DFT results

compound & system & method & remark & C_Q(¹⁷O) [MHz] \\
\hline
InGaZnO$_4$ (amorphous, quench rate = 270 K/ps) & O atom (bonded to 1 In and 2 Ga; 3.43 Å from the defect) at an O vacancy (charge 0; the missing O was bonded to 1 In and 2 Ga; nearest metals Ga at 1.7 Å, In at 2.0 Å, Ga at 2.1 Å, Ga at 3.0 Å and Zn at 3.3 Å) & HSE06 on r2SCAN geometries & such values missed their lab check; a learned potential made the glass & 4.86 \\